Crystal & System & Method & Remark & Core-level Hf 4f7/2 binding energy (from the vacuum level of the adsorbate-free surface, calibrated to one measured line) [eV] \\
\hline
bare, unpassivated amorphous HfO2 & surface Hf atom (bonded to 5 O, and to O of the adsorbate; 2.0 Å below the adsorbate-free surface's top heavy atom) beside intact adsorbed EtOH, surface coverage 0.84 nm⁻² & r2SCAN ΔSCF on r2SCAN+rVV10 geometries & its lab check passed, but had no case like this; one small patch, and a learned potential made the glass; its calibration, in a metal, may not carry over; at best metastable, as a reacted form is lower; less sure for a transition metal in a compound & 21.89 \\